formula	symmetry	case	functional	remark	result
beta-trisilicon tetranitride	P6₃/m, No. 176	P(N) center, N site type: 3 × Si at mean 1.74 Å, spin polarization 0 μB at q = 0 and 1 μB at q = -1	HSE06	one charge is never the lowest (negative U); from an extrapolated curve; such values missed their lab check	lattice relaxation energy in charge state -1, starting from the relaxed structure of charge state 0 1.54 eV; dimensionless Huang–Rhys coupling constant S for the defect relaxing in charge state -1 from its charge 0 geometry 28
CuAu-I ordered InGaAs2	P-4m2	O on As's site, In and Ga in alternate (001) planes (the real alloy is mostly random), charge +1	r2SCAN	such values missed their lab check, which had only other elements; one k-point can split like atoms by about 0.3 eV	Ga 2p initial-state CLS (binding-energy scale, perfect-crystal reference) of one atom at a distance of 1.9 Å from the defect centre 0.32 eV; In 3d core-electron binding energy shift ΔCEBE referenced to defect-free bulk (initial-state model, mean of 2 atoms at a distance of 2.2 Å from the defect centre) 0.70 eV; Ga 2p initial-state CLS (binding-energy scale, perfect-crystal reference) of one atom at a distance of 3.7 Å from the defect centre 0.71 eV; In 3d core-electron binding energy shift ΔCEBE referenced to defect-free bulk (initial-state model, mean of 2 atoms at a distance of 4.4 Å from the defect centre) 0.07 eV
the gas-phase reaction HfI4 + Si(NH2)(OSiH3)3 → Hf(NHSi(OSiH3)3)I3 + HI	-	second reactant: a molecular model of an amino group on oxide; surface modeled: silicon oxynitride	ωB97M-V//ωB97X-D3(BJ)	not checked against measurements; the pair has a much lower bound form, so the molecule may stay on the site instead; the new group bends back onto the metal, which a surface may not allow	enthalpy of reaction at 298 K -1.7 kJ/mol; reaction Gibbs energy Δ_rG at 100 °C and 1 bar 19.0 kJ/mol; reaction Gibbs energy Δ_rG at 200 °C and 1 bar 24.3 kJ/mol; reaction Gibbs energy Δ_rG at 300 °C and 1 bar 29.5 kJ/mol; reaction Gibbs energy Δ_rG at 400 °C and 1 bar 34.6 kJ/mol
gas-phase ligand exchange between ReCl₅ and Si₂H₆ to form ReHCl₄ and SiH₃SiH₂Cl	-	-	transition-state theory with Eckart tunneling on r2SCAN-D4//ωB97X-D3(BJ)	not checked against measurements; strong spin-orbit coupling is left out	log₁₀ of the rate coefficient in cm³ molecule⁻¹ s⁻¹ at 100 °C in the high-pressure limit -20.9; log₁₀ of the rate coefficient in cm³ molecule⁻¹ s⁻¹ at 200 °C in the high-pressure limit -19.5; log₁₀ of the rate coefficient in cm³ molecule⁻¹ s⁻¹ at 300 °C in the high-pressure limit -18.6; log₁₀ of the rate coefficient in cm³ molecule⁻¹ s⁻¹ at 400 °C in the high-pressure limit -17.9
substitutional Ru (on Ti) at the (011) twin interface in Strukturbericht C54 TiSi₂	-	solute coverage 0.88 nm⁻², axes a < b < c	r2SCAN + Landauer transport	this method missed its lab check on pure metals' clean boundaries; the solute hardly binds there; the solute's site lies off the boundary plane; may not be converged	solute contribution to the specific grain boundary resistance 0.39 fΩ m²; resistance-area product 1.22 fΩ m²; average electron reflection coefficient 42.7 %; Landauer conductance per unit area 0.3509 ×10¹⁵ S/m²
the reaction CH2NH* → CH2N* + H* on Mo/N-terminated β-Mo2N(001)	-	-	harmonic transition-state theory on rev-vdW-DF2	this method missed its lab check on barriers	lg(k_fwd/s⁻¹) at 200 °C 2.0; lg(k_fwd/s⁻¹) at 300 °C 4.0; lg(k_fwd/s⁻¹) at 400 °C 5.5; log10 of the site-normalized backward rate constant in s⁻¹ at unit coverages, 300 °C 2.3; log10 of the reactive sticking coefficient at 300 °C 0.0
fluorinated wurtzite ZnO(0001), with 5.6 bridging F per nm²	-	etch step *ZnF2 + *O + HF(g) + H2O(g) → *ZnF2-F + *O-H + H2O(g) (HF splitting its H-F bond over ZnF2 and O, with H2O as the proton's relay), lateral cell area of 1.08 nm²	ωB97M-V//r2SCAN+rVV10	not checked against measurements; a higher saddle may lie on the way; other bonds change too; the barrier may be largely the molecule's release from another site; the polar slab has an unscreened field; the product isn't quite the equation's	energy barrier of the back reaction from the adsorbed products 1.21 eV
germanium (Ge)	-	(Oᵢ–N(Ge)) defect complex, at the measured lattice, charge -1, atom: N with 3 Ge at 1.90 to 1.95 Å, part of the defect	PBEsol ΔSCF on r2SCAN geometries	such values missed their lab check; one k-point can split like atoms by about 0.3 eV	N 1s core-level binding energy shift relative to substitutional N on the Ge site in charge state -1 -0.08 eV
*CH₂CH → *CH₂C + *H over Rh(211)	-	-	r2SCAN+rVV10//rev-vdW-DF2	the same calculation in rev-vdW-DF2 missed its lab check; the slab's lower magnetic state isn't used	activation energy from the adsorbed reactant 0.19 eV
monoclinic ZrO2	P21/c	Ge on Zr's site next to N on O's site, charge -1, at a 4-fold site of O, C1 symmetry, atom: the defect's N, with 1 Ge, 3 Zr and 3 O as neighbours	r2SCAN	-	on-site force constant along the stiffest axis (all other atoms fixed) 23.0 eV/Å²; intermediate principal value of the onsite force-constant tensor Φ_ii (all other atoms clamped) 13.4 eV/Å²; minimum principal value of the onsite force-constant tensor Φ_ii (all other atoms clamped) 8.93 eV/Å²
non-crystalline In–Ga–Zn oxide with [In]:[Ga]:[Zn] = 3:1:1	-	In atom (with a share of the trapped electrons; neighbours O at 2.16, 2.19, 2.29 and 2.33 Å; nearest metal In at 2.81 Å; 3.61 Å from the defect) at interstitial H (charge -1; as a hydroxyl; nearest metals In at 2.5 Å, Zn at 2.7 Å, In at 2.7 Å, In at 2.8 Å and In at 3.1 Å)	r2SCAN	such values missed their lab check, which had only other elements; a learned potential made the glass; it may ionize in a larger cell; metals trap two of the electrons, and in HSE06 such forms are almost never as stable as charge +1; includes a lasting rearrangement of the glass	¹¹⁵In quadrupolar coupling constant C_Q -174 MHz; EFG tensor asymmetry 0.88
α-AlF3(11-20)	-	reaction Al* + 3 F* + pyridine(g) → Al vacancy + AlF3(py)(g) (py = pyridine) at a top Al atom (originally bonded to 5 F), 1.39 nm² cell	RPBE//r2SCAN+rVV10	not checked against measurements	total reaction energy per atom removed 0.70 eV